With r2SCAN + T-matrix and Boltzmann transport, we obtain for a P substitutional on O (P_O) in beta-Ga2O3 [C2/m, No. 12] (threefold (two tetrahedral Ga neighbors) O site, charge +1, P relaxed off the site, no free-carrier scattering, 1e20 defects/cm³) (remark: this method missed its lab check on dopants that give free carriers; the longest shear waves are probably too slow) an average phonon-defect scattering rate at 1 THz due to the mass difference only of 0.0035 ns⁻¹. Calculations on a substitutional Se impurity (Se_C) in C [Fd-3m, No. 227] (charge +2, no free-carrier scattering, 1e20 defects/cm³) with PBEsol (partly with r2SCAN force constants) + T-matrix and Boltzmann transport (remark: the same calculation in r2SCAN missed its lab check on dopants that give free carriers; from a small supercell, whose images affect the defect strongly) yield an average phonon-defect scattering rate at 4 THz due to the mass difference only of 2.0 ns⁻¹, an average phonon-defect scattering rate at 6 THz due to the mass difference only of 20 ns⁻¹, an average phonon-defect scattering rate at 8 THz due to the mass difference only of 240 ns⁻¹, an average phonon-defect scattering rate at 12 THz due to the mass difference only of 170 ns⁻¹, an average phonon-defect scattering rate at 16 THz due to the mass difference only of 68 ns⁻¹ and an average phonon-defect scattering rate at 24 THz due to the mass difference only of 79 ns⁻¹. With PBEsol (partly with r2SCAN force constants) + T-matrix and Boltzmann transport, we obtain for an Al substitutional on C (Al_C) in zinc blende SiC (charge +3, 2 unpaired electrons, Al relaxed off the site, like an interstitial beside a vacancy, no free-carrier scattering, 1e20 defects/cm³) (remark: the same calculation in r2SCAN missed its lab check on dopants that give free carriers; leaves out scattering by the defect's spin or reorientation; from a small supercell, whose images affect the defect strongly) an average phonon-defect scattering rate at 2 THz due to the mass difference only of 0.022 ns⁻¹, an average phonon-defect scattering rate at 3 THz due to the mass difference only of 0.12 ns⁻¹, an average phonon-defect scattering rate at 4 THz due to the mass difference only of 0.45 ns⁻¹, an average phonon-defect scattering rate at 6 THz due to the mass difference only of 3.6 ns⁻¹, an average phonon-defect scattering rate at 8 THz due to the mass difference only of 17 ns⁻¹ and an average phonon-defect scattering rate at 12 THz due to the mass difference only of 9.2 ns⁻¹. Calculations on Er on Ga's site in ZnInGaO4 [R3m] (ordered model, neutral, 1e20 defects/cm³) with r2SCAN + T-matrix and Boltzmann transport (remark: this method missed its lab check; the real, disordered material conducts heat much less well) yield an average phonon-defect scattering rate at 0.5 THz due to the mass difference only of 0.011 ns⁻¹, an average phonon-defect scattering rate at 1 THz due to the mass difference only of 0.20 ns⁻¹, an average phonon-defect scattering rate at 1.5 THz due to the mass difference only of 1.2 ns⁻¹, an average phonon-defect scattering rate at 2 THz due to the mass difference only of 4.8 ns⁻¹, an average phonon-defect scattering rate at 3 THz due to the mass difference only of 11 ns⁻¹ and an average phonon-defect scattering rate at 4 THz due to the mass difference only of 45 ns⁻¹.